| Compound | System | Functional | Remark | ¹⁷O C_Q [MHz] |
|---|---|---|---|---|
| low-density amorphous structure of InGaZnO4 at 5.24 grams per cubic centimetre | O atom (bonded to 1 In, 1 Ga and 1 Zn; 3.24 Å from the defect) at interstitial H (charge +1; as a hydroxyl; nearest metals Ga at 2.4 Å, Ga at 2.5 Å, Zn at 2.9 Å, Zn at 3.1 Å and Ga at 3.2 Å) | HSE06 on r2SCAN geometries | such values missed their lab check; a learned potential made the glass | 5.39 |